Fe6AlGe in P4/mmm / r2SCAN meta-GGA / self-consistent r2SCAN anisotropy field 3.0 T / κ (magnetic hardness, r2SCAN, self-consistent) 0.91 / upper bound on (BH)_max from self-consistent r2SCAN 652 kJ/m³ / magnetization μ_0M (r2SCAN) 1.81 T